Calculated properties

Crystal & Symmetry & Case & Functional & Result \\
\hline
monoclinic gallium scandium nitride (GaScN2) & Cm & - & PET-MAD-S 1.6 (machine-learned potential) & mean atomic volume 12.8 Å3/atom \\
orthorhombic Zn3PSb & Pmm2 & biaxially strained by +1.2% in the (001) plane & MACE-MPA-0 (machine-learned potential) & strain energy Es 0.911 meV/atom; average in-plane stress (tensile positive) 0.542 GPa \\
rhombohedral KNaO8I2 & R-3m & - & mBJ & electron band mass 1.03 m_e \\
vanadium molybdenum oxide (V2MoO8) & - & atomically thin sheet, ε = +1% along the shortest lattice translation, zero transverse strain & rSCAN & computed band gap Eg 1.54 eV \\